the aqueous cleavage of the Si-H bond of Si(OSiH3)(SiH3)2-H (a cluster model of silicon's native oxide) by acid hydrolysis with H3O⁺ (3 additional explicit water molecules, 1 M etchant, direct pathway without adduct formation) was studied in ωB97M-V/SMD//B3LYP-D4 (remark: this method missed its lab check; a structure keeps a stray imaginary mode; probably too high, as the hydronium must stay beside the bond), where its gas-phase electronic part of the Gibbs energy barrier at 25 °C equals 45.5 kJ/mol, its continuum solvation part of the Gibbs energy barrier at 25 °C equals 24.8 kJ/mol, its zero-point part of the Gibbs energy barrier at 25 °C equals -0.4 kJ/mol, its thermal enthalpy part of the Gibbs energy barrier at 25 °C equals -3.2 kJ/mol and its entropic (-TΔS) part of the Gibbs energy barrier at 25 °C equals 61.8 kJ/mol.

Within LAK on r2SCAN geometries, wz-CdS (P6_3mc) with I substituting on 6.25% of the S sites, 1.2×10²¹ cm⁻³ (non-SOC calculation, ordered array of charge-neutral dopants, undoped r2SCAN+rVV10 cell parameters) (remark: the same calculation in HSE06 missed its lab check) is found to have a calculated change in the band gap (undoped host with as many electrons in jellium) of -0.003 eV, a rise of the absorption edge (undoped host with as many electrons in jellium) of 1.518 eV, an optical effective mass (undoped host with as many electrons in jellium) of 0.509 m_e and a unscreened plasma energy (undoped host with as many electrons in jellium) of 1.84 eV.

the gas-phase insertion Si(CH3)3(N(CH3)2) + GeH2 → CH3GeH2Si(CH3)2N(CH3)CH3 was studied in PBE0-D3(BJ)//ωB97X-D3(BJ), where its reaction enthalpy at 298 K equals -166.6 kJ/mol.

Within DFT (PBEsol), S atom adsorption on the (0001) surface of hexagonal ruthenium metal (#194) (unreconstructed (011̄9), A and B steps in alternation, terraces 10.5 Å wide on average, B step close-packed (triangular microfacet), step-site S in fcc hollow, 1 terrace Ru + 2 step-edge Ru coordination, 1 S per 8.1 Å of step length) (remark: converged only to about 0.04 eV) is found to have a change in the work function from the clean surface's of 0.12 eV.

Within LC-ωPBE-D3(BJ)/SMD//B3LYP-D4, the aqueous reaction HF + Si(OH)3(Si(OH)3) → SiH(OH)3 + SiF(OH)3 (un-ionized molecules at 1 M in pure water, without explicit solvation) (remark: checked against only a few measurements; the continuum hydrates HF too weakly) is found to have a Gibbs energy of reaction at 25 °C of -162.0 kJ/mol.

Within rev-vdW-DF2 on r2SCAN+rVV10 geometries, the reaction Si-N + H2S → Si-SH + H-N of one molecule with one Si-N bond in amorphous Si2N2O (mean over 3 typical bonds) (remark: barely checked against measurements; a learned potential made the glass; probably about 0.2 eV too low, to judge by coupled cluster on molecules; many such bonds gave no path; at some sites the attacked bond doesn't fully break) is found to have a transition-state energy (relative to the free gas and the empty glass) of 3.82 eV and an activation barrier (from the molecule's lowest state beside the bond) of 2.85 eV.

A substrate-free layer, 0.72 nm thick, parallel to the (100) plane of cubic triniobium aluminide (#223) (5 atomic layers thick, with two Al/Nb-terminated surfaces) was studied in RPBE on rescaled r2SCAN geometries (remark: this method missed its lab check on elements' work functions), where its work function equals 4.05 eV.

Within r2SCAN ΔSCF on HSE06 geometries, an O atom (bonded to 2 Hf at 2.06 to 2.59 Å and 2 Zr at 2.07 to 2.15 Å; 2.8 Å from the defect's centre; 2.9 Å into the orthorhombic Hf0.5Zr0.5O2 from the interface) at an O vacancy (charge +1; spin moment 1 μB; 4.5 Å into the orthorhombic Hf0.5Zr0.5O2 from the interface) in a stack of amorphous SiO₂ with an orthorhombic Hf₀.₅Zr₀.₅O₂(100) overlayer (remark: atoms' shifts narrowly missed their lab check; one small model of the interface; the alloy is an ordered stand-in; the mean of any spin-split line) is found to have a core-level O 1s binding-energy shift (relative to the mean line inside the orthorhombic Hf0.5Zr0.5O2 without the defect) of 0.31 eV.